Computed values

1. hydroxylated α-cristobalite SiO2(101) (single silanols, 4.9 OH/nm²), band of the antisymmetric deformation of CH3 bonded to Si (2 modes per cell) at the reacting site after the step O-H* + SiMe2(NMe2)2 → O-SiMe(NMe2)2* + CH4, 1.6 nm² supercell: r2SCAN+rVV10 (remark: such values missed their lab check in r2SCAN+rVV10; the product may have lower forms) intensity-weighted mean harmonic frequency 1445 cm^-1, ω_harm (D in place of H) 1041 cm^-1
2. Si(001)-2×1 without spectator adsorbates, band of the Si-H stretch of SiH bonded to three Si (2 modes per cell) at the reacting site before the step H* + H* → H2(g) (at the two atoms of one dimer (Si-H and Si-H)), 2.4 nm² supercell: rev-vdW-DF2 intensity-weighted mean harmonic frequency 2087 cm^-1